Computed values

SnSi3 [R3m] / RPBE / volume: 24.7 Å³ per atom
ordered WGe0.6Si1.4 [Fmm2], -2% uniaxial strain along [100] / PBE / volume: 14.0 Å³ per atom